Simulation summary

4H-SiC, (10$\bar{1}$0) surface, 5.4 Å layer with hydrogen surface passivation; HSE06@PBE; ionization potential: 5.72 eV
TiGeO$_{4}$ (Cmmm), (010) surface, t$_{film}$ = 6.5 Å; vdW-DF2; ionization potential: 8.10 eV